{"formula": "SnGeO4", "sg": "Pmn21", "case": "+2% biaxial strain in the (010) plane", "xc": "GW (G0W0 from PBE)", "computed lowest direct bandgap [eV]": 1.631}
{"formula": "MgSn4O5", "sg": "P63mc", "case": "on the lattice of MgZn4O5", "xc": "DFT (PBEsol)", "computed electronic band gap [eV]": 0.00}